Calculated properties

optB88-vdW//r2SCAN+rVV10 predicts that the reaction MoCl5 → MoCl5* (between the inhibitors) at a full inhibitor layer of CF3C2H4SH (bound by CF3C2H4SH → C3H4SF3* + ½ H2; 6.1 per nm²), less one molecule per cell, on bare W(110) (1.48 nm² cell) (remark: not checked against measurements; the inhibitors move aside, over an unknown barrier; the reference layer relaxed to a lower form; the top may be a constrained point on the way into the layer) has a TS energy relative to separated reactants of 0.95 eV and an activation barrier from the adsorbed state of 1.60 eV. HSE06-D3(BJ)//r2SCAN+rVV10 predicts that the reaction RuCpEt(CO)2 → Ru(C5H5)Et(CO)* + CO (RuCpEt(CO)2 = dicarbonyl(cyclopentadienyl)(ethyl)ruthenium) at a full inhibitor layer of bis(dimethylamino)dimethylsilane (bound by SiMe2(NMe2)2 + H* → SiC4H12N* + C2H7N; 2.1 per nm²), less one molecule per cell, on a-SiO2 with a surface OH coverage of 4.1 per nm² (surface cell area 1.45 nm²) (remark: not checked against measurements; from a constrained structure, not a true saddle; one patch of a glass that a learned potential made; the reference layer relaxed to a lower form; the slab has a lower form) has a TS energy relative to separated reactants of 1.82 eV, an activation barrier from the adsorbed state of 2.66 eV and a transition-state destabilization by the inhibitor (positive if raised), inhibited minus uninhibited surface at their respective best sites of 0.52 eV. HSE06-D3(BJ)//r2SCAN+rVV10 predicts that the reaction [C6H6N]* + HfCl4 → Cl* + [C6H6N]HfCl3 at a full inhibitor layer of aniline (bound by aniline + OH* → C6H6N* + H2O; 4.6 per nm²) on hydroxylated monoclinic HfO2(-111), with 2.3 terminal OH and 2.3 bridging OH per nm² (1.31 nm² cell) (remark: not checked against measurements; a higher saddle may lie on the way; an unconfirmed saddle) has a TS energy relative to separated reactants of 2.16 eV and an activation barrier from the adsorbed state of 2.63 eV. HSE06-D3(BJ)//r2SCAN+rVV10 gives the reaction O-[C3H9Si]* + Ru(EtCp)2 → O-Ru(EtCp)* + [C3H9Si]EtCp (Ru(EtCp)2 = bis(ethylcyclopentadienyl)ruthenium) at a full inhibitor layer of (dimethylamino)trimethylsilane (bound by SiMe3(NMe2) + H* → SiC3H9* + C2H7N; 2.8 per nm²), less one molecule per cell, on hydroxylated w-ZnO(0001) with 5.6 bridging OH nm⁻² (surface cell area 1.44 nm²) (remark: not checked against measurements; from a constrained structure, not a true saddle; the polar slab has an unscreened field) a TS energy relative to separated reactants of 4.34 eV and an activation barrier from the adsorbed state of 5.42 eV. HSE06-D3(BJ)//r2SCAN+rVV10 predicts that the reaction O-[C4H12NSi]* + MoCl5 → O-MoCl4* + [C4H12NSi]Cl at a full inhibitor layer of bis(dimethylamino)dimethylsilane (bound by SiMe2(NMe2)2 + H* → SiC4H12N* + C2H7N; 2.0 per nm²), less one molecule per cell, on (0001) surface of β-Si3N4 with 6.0 OH and 6.0 NH groups per square nanometre (surface cell area 1.50 nm²) (remark: not checked against measurements; its electronic state is in doubt; the slab has a lower form) has a TS energy relative to separated reactants of 3.24 eV. rev-vdW-DF2//r2SCAN+rVV10 predicts that the reaction MoO2Cl2 → MoO2Cl* + Cl* at a full inhibitor layer of butanethiol (bound by BuSH → C4H9S* + ½ H2; 5.7 per nm²), less one molecule per cell, on bare Ir(111) (1.59 nm² cell) (remark: not checked against measurements; from a constrained structure, not a true saddle; the top may be a constrained point on the way into the layer) has a TS energy relative to separated reactants of -0.26 eV and a transition-state destabilization by the inhibitor (positive if raised), inhibited minus uninhibited surface at their respective best sites of 1.56 eV. rev-vdW-DF2//r2SCAN+rVV10 predicts that the reaction [C7H8N]* + MoCl5 → Cl* + [C7H8N]MoCl4* at a full inhibitor layer of p-toluidine (bound by toluidine → C7H8N* + ½ H2; 5.6 per nm²), less one molecule per cell, on pristine (100) surface of TiN (surface cell area 1.78 nm²) (remark: not checked against measurements; the top may be a constrained point on the way into the layer; the top of the way in, as none of the reaction's own was located) has a TS energy relative to separated reactants of 1.12 eV. r2SCAN+rVV10 predicts that the reaction Ta(NtBu)(NMe2)3 → Ta(NtBu)(NMe2)2* + NMe2* (Ta(NtBu)(NMe2)3 = (tert-butylimido)tris(dimethylamido)tantalum) at a full inhibitor layer of aniline (bound by aniline → C6H6N* + ½ H2; 2.6 per nm²) on Mo (110), bare (surface cell area 1.54 nm²) (remark: not checked against measurements; from a constrained structure, not a true saddle) has a TS energy relative to separated reactants of 2.81 eV, an activation barrier from the adsorbed state of 3.76 eV and a transition-state destabilization by the inhibitor (positive if raised), inhibited minus uninhibited surface at their respective best sites of 6.69 eV.